compound	case	functional	remark	isotropic hyperfine interaction constant of the ¹⁷O nucleus [MHz]	principal ¹⁷O HFCC (smallest in magnitude) [MHz]	intermediate-magnitude principal component of the oxygen-17 hyperfine interaction [MHz]	principal ¹⁷O HFCC (largest in magnitude) [MHz]
a-InGaZnO$_4$	O atom (neighbours Zn at 2.07 Å (which has 4 O), In at 2.10 Å (5 O), In at 2.18 Å (5 O), In at 2.32 Å (4 O); 2.56 Å from the defect) at an O vacancy (charge +1; the missing O was bonded to 2 In, 1 Ga and 1 Zn; nearest metals Zn at 2.2 Å, In at 2.3 Å, In at 2.3 Å, Ga at 2.5 Å and Zn at 3.3 Å)	LAK on r2SCAN geometries	not checked against measurements; a learned potential made the glass; the structure isn't a minimum in HSE06; it may ionize in a larger cell; this form is never the stable one in HSE06	-94.0	-83.0	-84.0	-114